At the harmonic transition-state theory on r²SCAN+rVV10//rev-vdW-DF2 level, Si$_{3}$H$_{8}$(a) → SiH$_{3}$SiH$_{2}$(a) + SiH$_{3}$(a) on Si-terminated Mo$_{3}$Si(110) with 3.7 adsorbed N(CH$_{3}$)$_{2}$ per nm² (in-plane cell area 1.35 nm²) (remark: the same calculation in rev-vdW-DF2 missed its lab check on clean surfaces' barriers; the layer rearranges into a higher form than its reference, and a lower one may exist; the search may have missed a lower arrangement of the layer) shows a log10 of the reaction probability per collision from the gas (300 °C, if the layer doesn't block it) of 0.0. According to BEEF-vdW on rescaled rev-vdW-DF2 geometries, substitutional Rh replacing one Si atom at a depth of 5.1 Å beneath the Si-terminated C49-TiSi$_{2}$(021) surface (setting with a < c < b) (remark: the same calculation in rev-vdW-DF2 missed its lab check on pure metals; the real surface would probably be partly covered by its own adatoms) has a substitution energy (Rh taken from solid Rh, Si returned to solid Si) of 0.04 eV.